Computed values

## (001)-oriented polar orthorhombic ZrO$_2$ (space group Pca2_1) between short-circuited titanium-terminated TiN(111) electrodes, 8 cation planes thick, rock-salt TiN strained to fit the film, abrupt single-domain model, polarization counted from cubic fluorite, with 1 O added for each outermost cation at its top interface
r2SCAN+rVV10 results
remark: not checked against measurements; such voltages were far off in lab checks, mostly with the wrong sign
built-in voltage (top electron barrier minus bottom, at zero displacement field): 0.52 V

## a shorted capacitor of wurtzite Al0.67Sc0.33N (0001) between Mo(110) electrodes, 8 cation planes thick, ordered alloy with zigzag chains of the rarer cation, bcc Mo strained to fit the film, abrupt single-domain model, with Hf in place of all the outermost cations at its top interface
TASK on r2SCAN+rVV10 geometries results
remark: not checked against measurements; such voltages were far off in lab checks, mostly with the wrong sign
built-in voltage (top electron barrier minus bottom, at zero displacement field): -0.18 V

## polar orthorhombic Hf$_{0.5}$Zr$_{0.5}$O$_2$(111) thin film (space group Pca2_1) with platinum (111) top and bottom electrodes shorted together, 6 cation planes thick, ordered alloy, fcc Pt strained to fit the film, abrupt single-domain model, polarization counted from cubic fluorite, with 1/2 H added for each outermost cation at its top interface
TASK on r2SCAN+rVV10 geometries results
remark: not checked against measurements; an electrode reconstructed; such voltages were far off in lab checks, mostly with the wrong sign
built-in voltage (top electron barrier minus bottom, at zero displacement field): -0.28 V

## shorted FeCAP made of (001)-oriented Pca21 Hf$_{0.5}$Zr$_{0.5}$O$_2$ and W(110) electrodes, thickness 8 cation planes, ordered alloy, bcc W electrodes strained onto the film, abrupt single-domain, P with respect to cubic fluorite, top interface with its first electrode layer replaced by Ru
LDA on r2SCAN+rVV10 geometries results
remark: not checked against measurements; an electrode reconstructed; such voltages were far off in lab checks, mostly with the wrong sign
built-in voltage (top electron barrier minus bottom, at zero displacement field): 0.35 V

## (001)-oriented polar orthorhombic Hf$_{0.5}$Zr$_{0.5}$O$_2$ (space group Pca2_1) between short-circuited oxygen-terminated RuO$_2$(100) electrodes, 8 cation planes thick, ordered alloy, rutile RuO2 strained to fit the film, abrupt single-domain model, polarization counted from cubic fluorite, with 1/2 O added and 1/2 H added for each outermost cation at its top interface
PBEsol on r2SCAN+rVV10 geometries results
remark: not checked against measurements; sensitive to spin; such voltages were far off in lab checks, mostly with the wrong sign
built-in voltage (top electron barrier minus bottom, at zero displacement field): 1.04 V

## shorted capacitor of polar (Pca21) Hf0.5Zr0.5O2 (001) on Ti-ended TiN(111) and under Mo(110), 8 cation planes thick, ordered alloy, rock-salt TiN and bcc Mo strained to fit the film, abrupt single-domain model, polarization counted from cubic fluorite
RPBE on r2SCAN+rVV10 geometries results
remark: not checked against measurements; such voltages were far off in lab checks, mostly with the wrong sign
built-in voltage (top electron barrier minus bottom, at zero displacement field): 0.84 V

## shorted FeCAP made of (001)-oriented Pca21 Hf$_{0.5}$Zr$_{0.5}$O$_2$ and Mo(110) electrodes, 8 cation planes thick, ordered alloy, bcc Mo strained to fit the film, abrupt single-domain model, polarization counted from cubic fluorite, with Sc in place of all the outermost cations and 1/2 O removed for each outermost cation at its top interface
LDA on r2SCAN+rVV10 geometries results
remark: not checked against measurements; such voltages were far off in lab checks, mostly with the wrong sign
built-in voltage (top electron barrier minus bottom, at zero displacement field): 0.20 V

## polar orthorhombic Hf$_{0.5}$Zr$_{0.5}$O$_2$(111) thin film (space group Pca2_1) with rhodium (111) top and bottom electrodes shorted together, 6 cation planes thick, ordered alloy, fcc Rh strained to fit the film, abrupt single-domain model, polarization counted from cubic fluorite, with 1/2 O removed and 1/2 F added for each outermost cation at its top interface
r2SCAN+rVV10 results
remark: not checked against measurements; such voltages were far off in lab checks, mostly with the wrong sign
built-in voltage (top electron barrier minus bottom, at zero displacement field): -0.21 V

## a shorted capacitor of wurtzite AlN (0001) on Pt(111) and under Ti-ended TiN(111), 8 cation planes thick, fcc Pt and rock-salt TiN strained to fit the film, abrupt single-domain model
r2SCAN+rVV10 results
remark: not checked against measurements; an electrode reconstructed; such voltages were far off in lab checks, mostly with the wrong sign
built-in voltage (top electron barrier minus bottom, at zero displacement field): -1.11 V

## polar orthorhombic Hf$_{0.5}$Zr$_{0.5}$O$_2$(111) thin film (space group Pca2_1) with iridium (111) top and bottom electrodes shorted together, 6 cation planes thick, ordered alloy, fcc Ir strained to fit the film, abrupt single-domain model, polarization counted from cubic fluorite, with 1/2 O removed and 1/2 F added for each outermost cation at its top interface
RPBE on r2SCAN+rVV10 geometries results
remark: not checked against measurements; such voltages were far off in lab checks, mostly with the wrong sign
built-in voltage (top electron barrier minus bottom, at zero displacement field): -0.19 V

## a shorted capacitor of tetragonal (P4mm) PbTiO3 (001) between Pt(001) electrodes, 17 cation planes thick, ending in PbO, fcc Pt strained to fit the film, abrupt single-domain model, with Ba in place of all the outermost cations at its top interface
RPBE on r2SCAN+rVV10 geometries results
remark: not checked against measurements; carriers spilled into the film in r2SCAN+rVV10, so barriers and fields reflect a pinned band edge, not the interface; such voltages were far off in lab checks, mostly with the wrong sign
built-in voltage (top electron barrier minus bottom, at zero displacement field): -0.37 V

## a shorted capacitor of polar (Pca21) HfO2 (001) between Ti-ended TiN(111) electrodes, 8 cation planes thick, rock-salt TiN strained to fit the film, abrupt single-domain model, polarization counted from cubic fluorite, with 1/2 O removed for each outermost cation at its top interface
TASK on r2SCAN+rVV10 geometries results
remark: not checked against measurements; electrons in the film probably pin an interface's barrier; such voltages were far off in lab checks, mostly with the wrong sign
built-in voltage (top electron barrier minus bottom, at zero displacement field): -0.51 V

## shorted FeCAP made of (001)-oriented Pca21 ZrO$_2$ and W(110) electrodes, 8 cation planes thick, bcc W strained to fit the film, abrupt single-domain model, polarization counted from cubic fluorite, with 1/2 F added for each outermost cation at its top interface
LDA on r2SCAN+rVV10 geometries results
remark: not checked against measurements; such voltages were far off in lab checks, mostly with the wrong sign
built-in voltage (top electron barrier minus bottom, at zero displacement field): -0.17 V

## (001)-oriented polar orthorhombic Hf$_{0.5}$Zr$_{0.5}$O$_2$ (space group Pca2_1) between short-circuited titanium-terminated TiN(111) electrodes, 8 cation planes thick, ordered alloy, rock-salt TiN strained to fit the film, single domain, polarization counted from cubic fluorite, with Ga in place of all the outermost cations and 1/2 O removed for each outermost cation at its top interface
PBEsol on r2SCAN+rVV10 geometries results
remark: not checked against measurements; an interface reacted; such voltages were far off in lab checks, mostly with the wrong sign
built-in voltage (top electron barrier minus bottom, at zero displacement field): 1.29 V

## shorted capacitor of polar (Pca21) Hf0.5Zr0.5O2 (001) on Ti-ended TiN(111) and under Ir(111), 8 cation planes thick, ordered alloy, rock-salt TiN and fcc Ir strained to fit the film, abrupt single-domain model, polarization counted from cubic fluorite
TASK on r2SCAN+rVV10 geometries results
remark: not checked against measurements; the top electrode is strained by up to 6.9%; such voltages were far off in lab checks, mostly with the wrong sign
built-in voltage (top electron barrier minus bottom, at zero displacement field): 1.86 V

## slab of Pca2_1 Hf$_{0.5}$Zr$_{0.5}$O$_2$(001) in contact on both sides with the Si face of short-circuited CoSi$_2$(001) electrodes, 8 cation planes thick, ordered alloy, fluorite-type CoSi2 strained to fit the film, abrupt single-domain model, polarization counted from cubic fluorite, with 1/2 H added for each outermost cation at its top interface
PBEsol on r2SCAN+rVV10 geometries results
remark: not checked against measurements; the electrode is strained by up to 5.1%; such voltages were far off in lab checks, mostly with the wrong sign
built-in voltage (top electron barrier minus bottom, at zero displacement field): -0.28 V